Calculated properties

* bare W(110), reaction Hf(NMe2)4 → Hf(NMe2)3* + NMe2* (Hf(NMe2)4 = tetrakis(dimethylamido)hafnium) at a full inhibitor layer of butylphosphonic acid (bound by BuPO3H2 → PC4H10O3* + ½ H2; 5.4 per nm²), less one molecule per cell,, 1.48 nm² cell: optB88-vdW//r2SCAN+rVV10 (remark: not checked against measurements; from a constrained structure, not a true saddle; the inhibitors move aside, over an unknown barrier; the reference layer relaxed to a lower form) E_TS relative to the separated reactants 7.84 eV, ΔE‡ (from the adsorbed state) 8.74 eV, E_TS(inhibited) − E_TS(uninhibited), each at its best site 10.80 eV
* carbon (No. 227), point defect H_i, charge -1, atom: C with 1 H at 1.16 Å and 3 C at 1.47 Å, 1.2 Å from the defect: r2SCAN ΔSCF (remark: such values missed their lab check) initial-state C 1s binding-energy shift with respect to the pristine crystal -3.74 eV, final-state contribution to the C 1s core-level shift relative to the perfect crystal -0.18 eV
* N-doped Si3Ge (P-4m2, 6.25% of Ge sites substituted, 7.5×10²⁰ cm⁻³), ordered alloy, periodic array of neutral dopants, at the undoped r2SCAN lattice, site symmetry m, no spin-orbit coupling: TASK on r2SCAN geometries (remark: not checked against measurements; another form is close in energy, and other methods may prefer it; one dopant per cell can't show mixed charge states) number of free charge carriers in the host bands per impurity atom 0.00
* amorphous hydrogenated silicon carbonitride (a-SiCN:H) containing 39 at.% hydrogen (Si36N22C28H54 model), reaction Si-H + HF → Si-F + H2 of one molecule with one Si-H bond, at one Si–H bond of length 1.5 Å chosen for a low saddle-point energy, with nearest neighbours 1 H, 2 N and 1 C for the attacked atom and 1 Si for the leaving atom: PBE0-D3(BJ) on r2SCAN+rVV10 geometries (remark: the glass is a bond-switching model; the highest of 2 saddles) calculated Γ-point band gap of the cell at the transition state 5.43 eV
* bond scission of adsorbed CH2CHC that gives CHCHC* and H* on iridium (211): harmonic transition-state theory on r2SCAN+rVV10//rev-vdW-DF2 (remark: the same calculation in rev-vdW-DF2 missed its lab check on barriers) log10 k_fwd (s⁻¹) at 200 °C 12.8, log10 k_fwd (s⁻¹) at 300 °C 12.9, log10 k_fwd (s⁻¹) at 400 °C 12.9, log10 of the reverse rate coefficient in s⁻¹ per surface site at 300 °C, for unit coverages of the reacting species 5.3
* Br-atom loss on electron ionization of gaseous NbBr4 (products: NbBr3⁺ + Br + 2 e⁻): ωB97M-V//ωB97X-D3(BJ) (remark: not checked against measurements) E_th (thermochemical, 0 K) 11.23 eV
* free-standing α-Al2O3(0001) slab (corundum, R-3c) with 8 cation layers, 4.8 × 4.8 × 13.0 Å cell setting, -2% equibiaxial strain, adsorbate-free: r2SCAN+rVV10 (remark: not checked against measurements) surface energy γ (mean of both faces, relative to the equally strained crystal) 2.42 J/m^2, energy relative to the bulk α (corundum, R-3c) phase without strain 388.8 meV per cation, energy of the equally strained crystal that it was cut from relative to the bulk α (corundum, R-3c) phase without strain 33.7 meV per cation, size of the vacuum-level shift from one face to the other 0.00 eV
* Bi at the fcc Al Σ5 (210)[001] symmetric tilt GB, one segregated atom for every 0.89 nm² of boundary: r²SCAN (remark: not checked against measurements) free-surface segregation energy, ΔE_seg^FS, relative to substitutional solute in bulk Al, with the solute where cleavage leaves it (negative = segregation favored) -2.64 eV
* gas-phase dissociative electron attachment e⁻ + AlMeBr2 → AlBr2⁻ + CH3: B2GP-PLYP-D3(BJ)//ωB97X-D3(BJ) (remark: not checked against measurements) E_th (thermochemical, 0 K) 1.01 eV
* the reaction H2O* → OH* + H* on Ni(111): harmonic transition-state theory on r2SCAN+rVV10//rev-vdW-DF2 (remark: the same calculation in rev-vdW-DF2 missed its lab check on barriers) log10 k_fwd (s⁻¹) at 200 °C 3.4, log10 k_fwd (s⁻¹) at 300 °C 4.9, log10 k_fwd (s⁻¹) at 400 °C 6.0, log10 of the reverse rate coefficient in s⁻¹ per surface site at 300 °C, for unit coverages of the reacting species -0.7, log10 of the probability of reaction per surface impingement from the gas at 300 °C -5.0
* gas-phase reaction SiHMe3 + H2O → SiHMe2(OH) + CH4: transition-state theory on ωB97M(2)//PBE0-D3(BJ) (remark: not checked against measurements; the barrier from the reactants' complex may be much higher) lg(k′/s⁻¹) at 200 °C and 100 Pa coreactant partial pressure, pseudo-first-order -19.2, lg(k′/s⁻¹) at 300 °C and 100 Pa coreactant partial pressure, pseudo-first-order -15.3, lg(k′/s⁻¹) at 400 °C and 100 Pa coreactant partial pressure, pseudo-first-order -12.6
* amorphous WO3 with 4.1 OH per nm² (a model of tungsten's native oxide), reaction C2H5O* + H* → EtOH at a full inhibitor layer of ethanol (bound by EtOH + OH* → C2H5O* + H2O; 3.4 per nm²), 1.46 nm² cell: transition-state theory on rev-vdW-DF2//r2SCAN+rVV10 (remark: r2SCAN+rVV10 missed its lab check on layers' densities and losses; may be too low, as electrons probably enter the slab's coarsely sampled conduction band; one patch of a glass that a learned potential made) Arrhenius activation energy for the forward reaction (250 °C) 0.12 eV, 250 °C rate constant in the forward direction, as log10(k/s⁻¹) 11.7, Arrhenius-form activation energy for release of the gaseous product from the surface at 250 °C 1.67 eV, log10 k_des (k_des in s⁻¹) for the gaseous product at 250 °C 2.4
* the gas-phase dissociation InMe2(OSiH3)⁺ → InMe(OSiH3) + CH3⁺: ωB97M-V//ωB97X-D3(BJ) (remark: not checked against measurements) 0 K dissociation energy 3.62 eV
* tetragonal lead(II) titanate (No. 99), point defect Co_Pb: HSE06 Co–O nearest-neighbour bond length for charge +1 1.82 Å, Δr(Co) from the lattice site, q = +1 1.28 Å, Co–O nearest-neighbour bond length for charge 0 2.00 Å, Δr(Co) from the lattice site, q = 0 0.91 Å, Co–O nearest-neighbour bond length for charge -1 1.98 Å, Δr(Co) from the lattice site, q = -1 1.42 Å
* surface reaction CH* → C* + H* over the Si-terminated (110) plane of Mo5Si3: optB88-vdW//rev-vdW-DF2 (remark: the same calculation in rev-vdW-DF2 missed its lab check) energy barrier for the surface reaction from the adsorbed initial state 1.58 eV
* gaseous CF3CO, name: trifluoroacetyl radical: binary-encounter-Bethe (BEB) theory on Hartree-Fock orbitals with an ωB97M-V threshold peak value of the total electron ionisation cross-section Q_ion 6.65 Å²
* amorphous In-Ga-Zn oxide (In:Ga:Zn = 1:4:1), In atom (bonded to 6 O; 2.70 Å from the defect) at interstitial H (charge -1; as a hydroxyl; nearest metals Ga at 2.6 Å, In at 2.7 Å, In at 2.8 Å, In at 2.9 Å and Zn at 2.9 Å): r²SCAN (remark: such values missed their lab check, which had only other elements; a learned potential made the glass; metals trap two of the electrons, and in HSE06 such forms are almost never as stable as charge +1; includes a lasting rearrangement of the glass) quadrupole coupling constant C_Q of ¹¹⁵In -173 MHz, η (EFG) 0.53
* an O vacancy near the interface of amorphous HfO2 on amorphous In3GaZn2O8, 4.3 Å into the amorphous HfO2 from interface 2, at a site bonded to 3 Hf: HISS (remark: one site in one model; shallow levels aren't counted; a lower structure may be missing) charge state stable throughout the band gap of amorphous In3GaZn2O8 2 e
* cleavage of a bond to H in SiH3OCH(CH2N(CH3)2)(CH3)* forming SiH2OCH(CH2N(CH3)2)(CH3)* and H* on NiSi(111) terminated by a mixed Ni/Si layer: RPBE//rev-vdW-DF2 (remark: the saddle has no imaginary mode on a rigid slab; it probably has a faster way to split; DFT didn't follow the whole path) E_TS relative to the gas-phase reactant 1.05 eV
* gaseous Al2Cl6, name: aluminium trichloride dimer: CCSD(T)//ωB97X-D3(BJ) (remark: not checked against measurements) adiabatic EA with rearrangement of the anion 1.62 eV, vertical detachment energy of the rearranged negative ion 5.03 eV
* elemental silicon, (Al_Si–Au_Si) defect complex, charge -1, spin 1/2, about Cs symmetry, nucleus: Si with 4 Si at 2.36 Å, 3.82 Å from the atom with the most spin, mean of 2 alike: DD-PBE0 on HSE06 geometries Voronoi atomic spin population ρ 0.031 electrons
* silanol-terminated SiO2 (α-cristobalite, (101) face) with 4.9 single ≡Si–OH sites per nm², O atom (in CH3Cl3MoO; bonded to C and Mo) of the adsorbed product of the step O-MoCl4* + MeOH → O-MoCl3(OMe)* + HCl (earlier: MoCl5 binds at O-H and loses Cl as HCl), surface concentration Γ = 0.61 nm⁻²: PBEsol ΔSCF on r2SCAN+rVV10 geometries (remark: not checked against measurements; the product may have lower forms) O 1s core-level shift relative to O bonded to H and C in gas-phase methanol -0.98 eV
* hydroxylated hexagonal La2O3(0001) (10.0 OH/nm²), surface O atom (bonded to 2 La, and to Hf of the adsorbate; 0.3 Å below the adsorbate-free surface's top heavy atom) beside the adsorbed product of the step O-H* + Hf(NMe2)4 → O-Hf(NMe2)3* + HNMe2, surface concentration Γ = 0.83 nm⁻²: HSE06 ΔSCF on r2SCAN+rVV10 geometries (remark: its lab check passed, but had no case like this; one of several forms of this termination; the surface is metastable, as it has a lower form; the substrate's O line converged slowly; the product may have lower forms; a little less sure, as it converged slowly) O 1s BE shift from the substrate signal 0.26 eV
* 4H-SiC(0001), with one OH on each top Si atom, ordered monolayer of the silanetriol C12H28O3Si (O-H* + R-Si(OH)3 → O-Si(OH)2R* + H2O, R = dodecyl), 4.88 molecules per nm², 2 per cell: rev-vdW-DF2 (remark: not checked against measurements; on the hexagonally stacked one of this polytype's two terraces; the silanes aren't cross-linked) energy of reaction per attached molecule starting from the unfunctionalised substrate and the gas (negative if downhill) -0.78 eV, monolayer formation energy per unit area from the uncoated surface and the gas (negative if favourable) -3.8 eV/nm²
* TaN(10-11) surface reaction CH3C(CH3)CH3* → CH3C(CH2)CH3* + H* (ε phase, N-terminated slab): RPBE//rev-vdW-DF2 (remark: not checked against measurements) reaction energy with each species adsorbed separately -0.89 eV
* VO2Cl2⁻ (aq), singlet with a tetrahedral ligand arrangement: B3LYP-D4/C-PCM with no outer waters zero-point vibrational energy (ZPVE) 23.1 kJ mol⁻¹, CN of V 4
* wurtzite-structure AlN containing 8.33 at.% calcium and 8.33 at.% zirconium relative to total cations, (0001) monodomain film, in-plane biaxial strain -1%, a single quasi-random Al40Ca4Zr4N48 configuration: PBEsol (remark: not checked against measurements) piezoelectric tensor element e33 1.59 C m⁻², piezoelectric tensor element e31 -0.73 C m⁻², piezoelectric tensor element e15 -0.45 C m⁻², effective piezoelectric stress coefficient e31,f of a clamped film -1.38 C m⁻²
* clean Si(001) 2×1, reaction PH3(g) → PH2* + H* (dissociative adsorption; PH2 goes to the Si atom and H to the Ge atom) at the two atoms of one dimer (bare Si and bare Ge), surface cell area 2.36 nm²: r2SCAN+rVV10 interatomic distance of the newly created P-Si bond in the reaction product 2.27 Å, interatomic distance of the newly created H-Ge bond in the reaction product 1.53 Å
* gaseous Hf(OMe)4(CO)⁺, doublet, cation of: carbonyltetramethoxohafnium: ωB97X-D3(BJ) shortest centre–ligand Hf–O bond distance 1.912 Å, longest Hf(center)–O(ligand) distance 2.240 Å, centre-to-ligand Hf–C distance 2.504 Å, smallest ∠(C–Hf–O) 87 °, θ_max(C–Hf–O) 178 °, smallest O–Hf–O valence angle 91 °
* gas-phase reaction Se(NMe2)2 → SeH(NMe2) + MeN=CH2: transition-state theory on r2SCAN-D4//PBE0-D3(BJ) (remark: not checked against measurements) log10 of the high-pressure-limit rate constant in s⁻¹ at 200 °C -3.8, log10 of the high-pressure-limit rate constant in s⁻¹ at 300 °C -0.6, log10 of the high-pressure-limit rate constant in s⁻¹ at 400 °C 1.6
* the gas-phase reaction MnCp(CO)2(CNMe) → MnCp(CO)(CNMe) + CO, CNMe: methyl isocyanide: a collision-limit estimate on PBE0-D3(BJ) (remark: not checked against measurements) upper bound on log10(k∞/s⁻¹) at 200 °C -1.2, upper bound on log10(k∞/s⁻¹) at 300 °C 2.4, upper bound on log10(k∞/s⁻¹) at 400 °C 5.0
* non-crystalline In-Ga oxide of metal composition In:Ga = 1:2, Ga atom (neighbours O at 1.92, 1.96, 1.98, 2.00, 2.00 and 2.05 Å; nearest metal Ga at 2.86 Å; 4.53 Å from the defect) at an O vacancy (charge +1; the missing O was bonded to 2 In and 1 Ga; nearest metals Ga at 1.9 Å, In at 2.1 Å, In at 2.7 Å, Ga at 3.5 Å and Ga at 3.5 Å): HSE06 on r2SCAN geometries (remark: a learned potential made the glass; this form is never the stable one in HSE06) site-projected s spin magnetisation (PAW sphere) 0.002 electrons, p component of the local spin magnetization in the PAW sphere 0.000 electrons, spin-up minus spin-down d occupation in the atom's PAW sphere 0.000 electrons